Simulation summary

## CsK2Au3Bi2 [P63/mmc]
hybrid DFT (HSE06) results
theoretical Eg^dir: 1.01 eV

## rhombohedral Al1 F6 Li1 Rb2 [R3̄m]
hybrid DFT (HSE06) results
theoretical Eg^dir: 9.97 eV